According to r2SCAN, AlBeCo₂ [Fm3̄m] has a ρ_ph(300 K) along the best-conducting direction (r2SCAN) of 3.47 μΩ-cm, a ratio of the largest to the smallest principal resistivity calculated with r2SCAN of 1, a ρ_ph(77 K) from Ziman's formula with r2SCAN of 0.30 μΩ-cm, a phonon-limited temperature coefficient of resistivity α (r2SCAN, 300 K) of 0.421 % per K, a τ_Drude (300 K, r2SCAN) of 41.9 fs and an intraband plasma energy at the r2SCAN level of 5.81 eV.
According to r2SCAN, antiperovskite InSc₃N has a ρ_ph(300 K) along the best-conducting direction (r2SCAN) of 21.50 μΩ-cm, a ratio of the largest to the smallest principal resistivity calculated with r2SCAN of 1, a ρ_ph(77 K) from Ziman's formula with r2SCAN of 1.61 μΩ-cm, a phonon-limited temperature coefficient of resistivity α (r2SCAN, 300 K) of 0.42 % per K, an electron mean free time in the Drude model at 300 K of 25.8 fs and an intraband plasma energy at the r2SCAN level of 2.97 eV.
At the r2SCAN level, IrRhSc₂ [Fm3̄m] shows a ρ_ph(300 K) along the best-conducting direction (r2SCAN) of 4.48 μΩ-cm, a ratio of the largest to the smallest principal resistivity calculated with r2SCAN of 1, a ρ_ph(77 K) from Ziman's formula with r2SCAN of 0.62 μΩ-cm, a phonon-limited temperature coefficient of resistivity α (r2SCAN, 300 K) of 0.38 % per K, a τ_Drude (300 K, r2SCAN) of 76.5 fs and an intraband plasma energy at the r2SCAN level of 3.78 eV.
At the r2SCAN level, SnCaAs [P4/nmm] shows a ρ_ph(300 K) along the best-conducting direction (r2SCAN) of 23.57 μΩ-cm, a ratio of the largest to the smallest principal resistivity calculated with r2SCAN of 5.72, a ρ_ph(77 K) from Ziman's formula with r2SCAN of 6.62 μΩ-cm, a phonon-limited temperature coefficient of resistivity α (r2SCAN, 300 K) of 0.35 % per K, a τ_Drude (300 K, r2SCAN) of 8.0 fs and an intraband plasma energy at the r2SCAN level of 4.34 eV.
According to r2SCAN, Sc2TlN [P63/mmc] has a ρ_ph(300 K) along the best-conducting direction (r2SCAN) of 15.64 μΩ-cm.
According to r2SCAN, MoScB₃ [Cmcm] has a ρ_ph(300 K) along the best-conducting direction (r2SCAN) of 17.76 μΩ-cm, a ratio of the largest to the smallest principal resistivity calculated with r2SCAN of 1.57, a ρ_ph(77 K) from Ziman's formula with r2SCAN of 2.06 μΩ-cm, a phonon-limited temperature coefficient of resistivity α (r2SCAN, 300 K) of 0.445 % per K, a τ_Drude (300 K, r2SCAN) of 17.2 fs and an intraband plasma energy at the r2SCAN level of 3.55 eV.
At the r2SCAN level, BeNiSi [F4̄3m] shows a ρ_ph(300 K) along the best-conducting direction (r2SCAN) of 16.22 μΩ-cm, a ratio of the largest to the smallest principal resistivity calculated with r2SCAN of 1, a ρ_ph(77 K) from Ziman's formula with r2SCAN of 2.68 μΩ-cm, a temperature coefficient of the phonon-limited resistivity at 300 K of 0.37 % per K, a τ_Drude (300 K, r2SCAN) of 3.9 fs and an intraband plasma energy at the r2SCAN level of 8.75 eV.
At the r2SCAN level, Mo₃P₂S₂ [R3m] shows a ρ_ph(300 K) along the best-conducting direction (r2SCAN) of 20.40 μΩ-cm, a ratio of the largest to the smallest principal resistivity calculated with r2SCAN of 227.15, a ρ_ph(77 K) from Ziman's formula with r2SCAN of 2.73 μΩ-cm, a phonon-limited temperature coefficient of resistivity α (r2SCAN, 300 K) of 0.41 % per K, an electron mean free time in the Drude model at 300 K of 18.4 fs and an intraband plasma energy at the r2SCAN level of 2.95 eV.
According to r2SCAN, ThPd2Si2 [I4/mmm] has a ρ_ph(300 K) along the best-conducting direction (r2SCAN) of 11.71 μΩ-cm, a ratio of the largest to the smallest principal resistivity calculated with r2SCAN of 2.11, a ρ_ph(77 K) from Ziman's formula with r2SCAN of 3.11 μΩ-cm, a phonon-limited temperature coefficient of resistivity α (r2SCAN, 300 K) of 0.363 % per K, a τ_Drude (300 K, r2SCAN) of 11.1 fs and an intraband plasma energy at the r2SCAN level of 4.95 eV.
At the r2SCAN level, AlYC [Cmcm] shows a ρ_ph(300 K) along the best-conducting direction (r2SCAN) of 14.43 μΩ-cm, a ratio of the largest to the smallest principal resistivity calculated with r2SCAN of 2.3, a ρ_ph(77 K) from Ziman's formula with r2SCAN of 1.91 μΩ-cm, a phonon-limited temperature coefficient of resistivity α (r2SCAN, 300 K) of 0.46 % per K, a τ_Drude (300 K, r2SCAN) of 28.2 fs and an intraband plasma energy at the r2SCAN level of 2.77 eV.
At the r2SCAN level, B2 RhLu shows a ρ_ph(300 K) along the best-conducting direction (r2SCAN) of 3.53 μΩ-cm, a ratio of the largest to the smallest principal resistivity calculated with r2SCAN of 1, a ρ_ph(77 K) from Ziman's formula with r2SCAN of 0.71 μΩ-cm, a phonon-limited temperature coefficient of resistivity α (r2SCAN, 300 K) of 0.35 % per K, an electron mean free time in the Drude model at 300 K of 55.8 fs and an intraband plasma energy at the r2SCAN level of 4.99 eV.
At the r2SCAN level, B2 AuLu shows a ρ_ph(300 K) along the best-conducting direction (r2SCAN) of 18.18 μΩ-cm.
At the r2SCAN level, Cd₃Mg₃ScLu [Pmm2] shows a ρ_ph(300 K) along the best-conducting direction (r2SCAN) of 11.10 μΩ-cm, a ratio of the largest to the smallest principal resistivity calculated with r2SCAN of 1.15, a ρ_ph(77 K) from Ziman's formula with r2SCAN of 2.20 μΩ-cm, a phonon-limited temperature coefficient of resistivity α (r2SCAN, 300 K) of 0.354 % per K, an electron mean free time in the Drude model at 300 K of 18.9 fs and an intraband plasma energy at the r2SCAN level of 4.65 eV.
According to r2SCAN, ThYAs₂ [R3̄m] has a ρ_ph(300 K) along the best-conducting direction (r2SCAN) of 15.46 μΩ-cm, a ratio of the largest to the smallest principal resistivity calculated with r2SCAN of 1.22, a ρ_ph(77 K) from Ziman's formula with r2SCAN of 2.89 μΩ-cm, a phonon-limited temperature coefficient of resistivity α (r2SCAN, 300 K) of 0.36 % per K, an electron mean free time in the Drude model at 300 K of 14.1 fs and an intraband plasma energy at the r2SCAN level of 4.45 eV.
At the r2SCAN level, Zn₂Mg₂Sr [I4/mmm] shows a ρ_ph(300 K) along the best-conducting direction (r2SCAN) of 10.04 μΩ-cm, a ratio of the largest to the smallest principal resistivity calculated with r2SCAN of 1.06, a ρ_ph(77 K) from Ziman's formula with r2SCAN of 1.91 μΩ-cm, a phonon-limited temperature coefficient of resistivity α (r2SCAN, 300 K) of 0.353 % per K, a τ_Drude (300 K, r2SCAN) of 11.0 fs and an intraband plasma energy at the r2SCAN level of 6.55 eV.
At the r2SCAN level, ZrScN₂ [R3̄m] shows a ρ_ph(300 K) along the best-conducting direction (r2SCAN) of 13.16 μΩ-cm, a ratio of the largest to the smallest principal resistivity calculated with r2SCAN of 1.07, a ρ_ph(77 K) from Ziman's formula with r2SCAN of 0.74 μΩ-cm, a temperature coefficient of the phonon-limited resistivity at 300 K of 0.48 % per K, a τ_Drude (300 K, r2SCAN) of 8.5 fs and an intraband plasma energy at the r2SCAN level of 6.55 eV.